First-principles data

When F on C's site in 3C-SiC (F-43m) (charge +2, 1 unpaired electron, no free-carrier scattering, 1e20 defects/cm³) is calculated with PBEsol (partly with r2SCAN force constants) + T-matrix and Boltzmann transport (remark: the same calculation in r2SCAN missed its lab check on dopants that give free carriers; the defect's scattering is probably a little low; leaves out scattering by the defect's spin or reorientation; may not be converged in the phonon mesh; from a small supercell, whose images affect the defect strongly; rough, as an atom is too loosely held to be harmonic), the phonon thermal conductivity at room temperature with mean free paths limited to 20 nm by boundary scattering is 29.1 W/(m·K), the phonon thermal conductivity at room temperature with mean free paths limited to 100 nm by boundary scattering is 62.8 W/(m·K) and the phonon thermal conductivity at room temperature with mean free paths limited to 1000 nm by boundary scattering is 104 W/(m·K). We ran DD-r2SCAN on a Hf-for-Ga substitution in GaP (total spin moment of 0 μB in the +1 charge state and 1 μB in the 0 charge state) (remark: such values missed their lab check) and found that its E_em^vert (e⁻ capture, initial q = +1) is 0.71 eV, its E_abs for electron photoemission to the conduction band from q = 0 (vertical) is 0.89 eV, its E_em for hole capture at q = 0 (vertical, if radiative) is 1.46 eV and its vertical optical transition energy for hole ionization at q = +1 is 1.65 eV. When the etch step (*Ge)2(*GeBr)GeBr + HF(g) → (*Ge)2GeBrF + *GeHBr (HF breaking the Ge-Ge dimer bond) on (2×1)-reconstructed Ge(100) surface with each dimer atom capped by a single Br (1.28 nm² supercell) is calculated with HSE06-D3(BJ)//r2SCAN+rVV10 (remark: r2SCAN+rVV10 missed its lab check on barriers), the activation energy E_a with respect to the adsorbed reactant state is 1.91 eV, the barrier height relative to the separated reactants is 1.73 eV, the reverse barrier is 1.09 eV and the overall energy barrier (largest rise from any state to a later one) is 1.91 eV. We ran LAK on r2SCAN geometries on an O atom (bonded to 1 In and 2 Ga at 1.85 to 2.06 Å) in amorphous 1:2:1 indium-gallium-zinc oxide (defect-free quenched configuration #6) (remark: such values missed their lab check; a learned potential made the glass) and found that its ¹⁷O quadrupole coupling C_Q (eQV_zz/h) is 5.41 MHz. We ran RPBE + harmonic transition-state theory on rescaled r2SCAN geometries and vibrations on interstitial C diffusion in hexagonal Zr (P63/mmc, hexagonal) ([001] direction, where diffusivity is lowest) (remark: the same calculation in r2SCAN missed its lab check on diffusivities) and found that its base-10 logarithm of the diffusivity D (m²/s) at 100 °C is -36.4, its base-10 logarithm of the diffusivity D (m²/s) at 400 °C is -22.8, its base-10 logarithm of the diffusivity D (m²/s) at 800 °C is -16.4, its activation energy for diffusion from the Arrhenius slope at 400 °C is 2.27 eV and its log₁₀[D₀/(m² s⁻¹)] at 400 °C is -5.8. When the AlClI3* → AlClI2* + I* step on the (001) face of Al/Cu-terminated η2-CuAl, indexed with b < c < a is calculated with RPBE//rev-vdW-DF2 (remark: this method puts whole depositions too far uphill), the ΔE of reaction with adsorbates at infinite separation is -0.40 eV. We ran TASK on r2SCAN geometries on heavily antimony-doped ZnTe (F-43m, 1.1×10²¹ dopant atoms/cm³ on 6.25% of the tellurium sites) (periodic doping, neutral charge state, lattice vectors held at pristine r2SCAN+rVV10 values, SOC off) (remark: the same calculation in HSE06 missed its lab check) and found that its absorption-edge blueshift is 0.264 eV. We ran HISS on missing O atom near the interface of an Al2O3 film on Al0.25Ga0.75N(0001) (3.1 Å inside the a-Al2O3 layer, measured from interface 1 with the Ga-face (0001) of Al0.25Ga0.75N, site bonded to 3 Al atoms) (remark: one site in one model; a metastable level in HSE06; the same calculation in HSE06 missed its lab check) and found that its E(+1/0) − E_V, with E_V of Al0.25Ga0.75N is 3.24 eV. When cubic Ru (Fm-3m, cubic) ([100] tensile test at a constant confining pressure of 4 GPa, other stresses relaxed, stress and strain measured from the hydrostatically compressed state) is calculated with r2SCAN meta-GGA, the length of the most stretched Ru–Ru bond at 0% tensile strain is 2.666 Å, the length of the most stretched Ru–Ru bond at 1% tensile strain is 2.675 Å, the length of the most stretched Ru–Ru bond at 2.5% tensile strain is 2.689 Å and the length of the most stretched Ru–Ru bond at 5% tensile strain is 2.714 Å. We ran HSE06 hybrid DFT on a Tc-for-Si substitution in β-Si3N4 (charge 0, spin 1/2, about Cs symmetry, nucleus: Tc with 4 N at 1.87 to 2.02 Å, part of the defect and with the most spin) (remark: not checked against measurements) and found that its ⁹⁹Tc nuclear quadrupole coupling constant (NQCC), eQV_zz/h is 34.6 MHz and its quadrupole asymmetry parameter is 0.04. When Mo(CO)6 adsorbed on a freestanding MoS2 monolayer with one S vacancy per 16 top-layer S sites (adsorbed as the whole molecule, 0.72 per square nanometre) is calculated with HSE06-D3//r2SCAN+rVV10 (remark: not checked against measurements; at best metastable, as a reacted form is lower in r2SCAN+rVV10), the adsorption energy E_ads (negative = exothermic) is -0.69 eV. When a C atom (in a molecule with no bond to the surface; bonded to 3 H and N; C-N 1.46 Å) of intact adsorbed Sn(NMe2)4 on α-cristobalite SiO2(101) with OSiMe3 and OH coverages of 2.4 and 2.4 nm⁻² (adsorbate coverage of 0.61 per nm²) is calculated with PBEsol ΔSCF on r2SCAN+rVV10 geometries (remark: not checked against measurements; one of several forms of this termination; at best metastable, as a reacted form is lower), the C 1s core-level shift relative to C bonded to 3 H and N in gas-phase Sn(NMe2)4 is -1.26 eV. When gas-phase ligand exchange between SiH2I2 and AlI3 to form SiHI3 and AlHI2 is calculated with ωB97M-V//ωB97X-D3(BJ) (remark: not checked against measurements), the enthalpy of reaction at 298 K is 62.8 kJ mol⁻¹, the reaction Gibbs energy Δ_rG at 100 °C and 1 bar is 61.4 kJ mol⁻¹, the reaction Gibbs energy Δ_rG at 200 °C and 1 bar is 60.9 kJ mol⁻¹, the reaction Gibbs energy Δ_rG at 300 °C and 1 bar is 60.4 kJ mol⁻¹ and the reaction Gibbs energy Δ_rG at 400 °C and 1 bar is 59.8 kJ mol⁻¹. When Mg_4 cluster on the clean MgO(100) surface (energetically best mounded or standing shape) is calculated with r2SCAN+rVV10, the closest Mg···Mg contact within the cluster is 2.89 Å, the minimum distance to surface O atoms is 2.09 Å, the μ_spin(cluster), Hirshfeld is 0.0 μ_B and the cluster–support adhesion energy, E_adh (gas-phase cluster fixed in the adsorbed geometry as reference, positive for binding) is 1.50 eV. We ran binary-encounter-Bethe (BEB) theory on G0W0 levels//ωB97X-D3(BJ) on gaseous YMe3 (name: trimethylyttrium) (remark: not checked against measurements) and found that its total ionisation cross section σ_ion for 10 eV electrons is 0.637 Å², its total ionisation cross section σ_ion for 12 eV electrons is 1.76 Å², its total ionisation cross section σ_ion for 15 eV electrons is 4.13 Å², its total ionisation cross section σ_ion for 20 eV electrons is 7.95 Å², its total ionisation cross section σ_ion for 30 eV electrons is 12.7 Å² and its total ionisation cross section σ_ion for 50 eV electrons is 16.0 Å². We ran r2SCAN-D4//ωB97X-D3(BJ) on the gas-phase dissociative ionization e⁻ + Sc(NMe2)3 → Sc(NMe2)2⁺ + NMe2 + 2 e⁻ (remark: not checked against measurements) and found that its 0 K thermochemical limit for the reaction is 8.71 eV. When free-standing Al2O3(010) (θ parent phase, C2/m, thickness of 10 cation layers) (orientation given for a 11.8 × 2.9 × 5.6 Å bulk cell, each surface carrying 6 adsorbed H2O per 64 Å²) is calculated with r2SCAN+rVV10 (remark: not checked against measurements), the layer-resolved ECoN averaged over both slab faces, cation layer 1 from the surface is 4.9, the layer-resolved ECoN averaged over both slab faces, cation layer 2 from the surface is 4.9, the layer-resolved ECoN averaged over both slab faces, cation layer 3 from the surface is 4.9, the layer-resolved ECoN averaged over both slab faces, cation layer 4 from the surface is 4.9 and the layer-resolved ECoN averaged over both slab faces, cation layer 5 from the surface is 4.9. When Zn on Si's site next to Zn on Si's site in diamond cubic Si (Fd-3m) (in its lowest form at each charge) is calculated with r2SCAN meta-GGA, the min eig(P_ij), elastic dipole tensor, q = -2, E_F − E_VBM = 0 (positive for expansion) is -5.8 eV, the intermediate principal value of the elastic dipole tensor (positive = expansive) for charge state -2, Fermi level at the VBM is 7.7 eV and the P_max(q = -2, E_F = E_VBM), largest eigenvalue of the elastic dipole tensor (positive = expansion) is 7.7 eV. When the Σ5 (210)[001] symmetric tilt coincidence-site-lattice boundary in CsCl-type NiAl with Ru occupying the Al site (0.73 nm² per solute atom) is calculated with r2SCAN meta-GGA (remark: not checked against measurements; the host has moments that may be an artifact), the Rice-Wang strengthening energy per solute atom (positive = strengthening, negative = embrittling), solute in its most stable site on either fracture surface is 0.93 eV, the change in ideal work of separation per area, solute in its most stable free-surface site on either side is 0.20 J m⁻² and the ΔE_seg,surf vs substitutional site in bulk NiAl, most stable site on either fracture surface, negative if bound is -0.33 eV. When the band of the bend of CH bonded to two C and Cu (mixed with the bend of CH bonded to two C; the 3rd highest in wavenumber of 8 such; 2 modes per cell) at the reacting site after the step RuCp2 → Ru(C5H5)* + C5H5* on bare Cu(111) (0.9 nm² cell) is calculated with r2SCAN+rVV10 (remark: not checked against measurements; the product may have lower forms), the IR band intensity per simulation cell (electric field along the surface normal) is 0.0 km/mol. We ran RPBE on Y diffusion along the coincidence-site-lattice interface between Rh(111) and O-terminated α-quartz SiO2(0001) (lattices matched 13:4 by surface cells, in-plane rotation 13.9°, SiO2 lattice strained to fit by -1.5% and -1.5%) (remark: the same calculation in r2SCAN missed its lab check; an idealized interface) and found that its diffusion barrier of the Y_RhV_Rh pair along [-101] is 3.38 eV and its diffusion barrier of the Y_RhV_Rh pair along [1-21] is 3.38 eV. We ran HSE06 hybrid DFT on a regular Si-Si bond with added H and Cl near the interface of nitrided SiO2 on Si(001) (1.2 Å from interface 1 on the Si side) (remark: one site in one model; shallow levels aren't counted) and found that its most stable charge state over the full Si bandgap is 0.00 e. We ran HSE06 on r2SCAN geometries on an O atom (neighbours Zn at 1.94 Å (which has 4 O), Zn at 1.95 Å (4 O), Zn at 1.97 Å (4 O), Zn at 2.09 Å (4 O); 2.63 Å from the defect) at interstitial H (charge -1; as H on metal; nearest metals Zn at 1.8 Å, Zn at 1.8 Å, Zn at 2.6 Å, Zn at 2.8 Å and Zn at 2.8 Å) in a-GaZnO (Ga:Zn = 1:5) (remark: such values missed their lab check; a learned potential made the glass; usually not the lowest form at this charge) and found that its ¹⁷O quadrupole coupling C_Q (eQV_zz/h) is 3.05 MHz and its η (EFG) is 0.56. When an N atom (in C4H12HfN2; bonded to 2 C and Hf) of the adsorbed product of the step Hf(NMe2)3* → Hf(NMe2)2* + NMe2* (earlier: Hf(NMe2)4 dissociates at its bond to NMe2) on bare anatase TiO2(101) (coverage 0.86 per nm²) is calculated with r2SCAN ΔSCF on r2SCAN+rVV10 geometries (remark: not checked against measurements; the product may have lower forms), the N 1s binding energy shift relative to N bonded to 2 C and one Hf in gas-phase TDMAH is 0.00 eV, the initial-state term of ΔE_B(N 1s), referenced to N coordinated to 2 C and Hf in the free Hf(NMe₂)₄ molecule is 1.10 eV and the core-hole screening contribution to the N 1s core-level shift with respect to N bound to 2 C and Hf in gas-phase TDMAH is -1.10 eV.